[HSE] TaNbMoP3 in R3: calculated band gap = 0.00 eV
[HSE] tetragonal Mg-Ru-Al compound MgRu2Al3 in P4/mmm: elastic constant C33 = 134.5 GPa, elastic constant C44 = 113.6 GPa, Poisson's ratio (Hill average) = 0.197, longitudinal speed of sound in a polycrystal = 6.629 km/s, transverse speed of sound in a polycrystal = 4.073 km/s, elastic Debye temperature = 546.7 K